Formula & Symmetry & Case & Method & Remark & Result \\
\hline
Zn2SnSe4 & I-42m & neutral Se vacancy, 35-atom cell & HSE06 & - & average nearest-neighbor outward relaxation at the defect site 0.190 Å; largest atomic shift in the host crystal 0.568 Å \\
Hf2 Ni4 Si4 Zr1 & No. 12 & neutral V$_{Ni}$ defect, 33 atoms per supercell & r²SCAN & - & average nearest-neighbor outward relaxation at the defect site -0.029 Å; largest atomic shift in the host crystal 0.071 Å \\
S1 Sn1 Te1 & No. 26 & - & LDA & - & ΔE$_f$ -0.27 eV/atom \\
Pt5 Rh4(110) surface & No. 139 & film thickness 11.6 Å & PBEsol & - & specific surface energy 2.39 J/m² \\
CaMg2P2O8 & P-3 & (10-11) surface, 11.5 Å film & HISS & - & calculated lowest direct bandgap 7.047 eV \\
Pt1 Rh2 Zr5 & No. 69 & Ag$_{Rh}$ defect, site fraction 1/8 & r²SCAN+rVV10 & doubtful: it includes the strain energy of another functional's geometry & ΔE$_{sub}$ 1.88 eV \\
Si3C2Ge & Pmn21 & (100) surface, 7.8 Å film & r²SCAN & - & specific surface energy 1.67 J/m² \\
Sb4 Te3 & No. 166 & Nb$_{Sb}$ defect (6-fold site), site fraction 1/28 & r²SCAN+rVV10 & - & ΔE$_{sub}$ -0.29 eV \\
Ir1 K1 S2 & No. 160 & - & PBEsol & - & wavenumber of the lowest-lying optical phonon at the Brillouin zone centre (negative if imaginary) 104.7 1/cm \\
Cs1 La1 S1 Te1 & No. 160 & - & DSH & - & calculated largest energy gap near the Fermi level 3.006 eV; calculated ε(lowest unoccupied) − ε(highest occupied) 3.006 eV \\
Sr2PdAg & P4/mmm & - & PBEsol & - & ΔE$_f$ -0.37 eV/atom \\
Cu2 Mg1 Sn1 Te4 & No. 111 & - & rVV10 & - & ΔE$_f$ -0.28 eV/atom \\